* clean (110)-oriented GaSb surface, neutral Ge atom on Ga's site, slab model with a 1.58 nm² lateral cell: r²SCAN+rVV10 (remark: this method missed its lab check) E_seg (layer 6 → top layer), negative if favorable -0.65 eV, 6th-to-2nd-layer segregation energy, negative when segregation is favoured -0.19 eV, energy change on moving the atom from the sixth layer to the third layer -0.17 eV, segregation energy from layer 6 to layer 4, negative if favorable -0.01 eV
* clean (101̄0)-oriented InN surface, neutral Zn atom on In's site, slab model with a 1.61 nm² lateral cell: rev-vdW-DF2//r²SCAN+rVV10 (remark: r2SCAN+rVV10 missed its lab check; may include the trapping of the dopant's carrier) E_seg (layer 6 → top layer), negative if favorable -0.89 eV, 6th-to-2nd-layer segregation energy, negative when segregation is favoured -0.08 eV, energy change on moving the atom from the sixth layer to the third layer -0.22 eV, segregation energy from layer 6 to layer 4, negative if favorable -0.03 eV
* clean GaSb(110), neutral Te atom on Sb's site, 1.58 nm² cell: HSE06-D3(BJ)//r²SCAN+rVV10 (remark: r2SCAN+rVV10 missed its lab check; its electronic state is in doubt; may include the trapping of the dopant's carrier) E_seg (layer 6 → top layer), negative if favorable -1.00 eV, 6th-to-2nd-layer segregation energy, negative when segregation is favoured -0.49 eV, energy change on moving the atom from the sixth layer to the third layer -0.35 eV, segregation energy from layer 6 to layer 4, negative if favorable -0.31 eV
* clean (110)-oriented GaP surface, neutral Mg atom on Ga's site, slab model with a 1.25 nm² lateral cell: HSE06-D3(BJ)//r²SCAN+rVV10 (remark: r2SCAN+rVV10 missed its lab check; its electronic state is in doubt) E_seg (layer 6 → top layer), negative if favorable -0.64 eV, 6th-to-2nd-layer segregation energy, negative when segregation is favoured -0.21 eV, energy change on moving the atom from the sixth layer to the third layer -0.08 eV, segregation energy from layer 6 to layer 4, negative if favorable -0.03 eV